| Crystal | Symmetry | Theory | Remark | Relative energy E_rel (reference: I-4m2 structure) [meV per atom] |
|---|---|---|---|---|
| TiGeO4 | P21/c | HSE | doubtful: it includes the strain energy of another functional's geometry | 2.90 |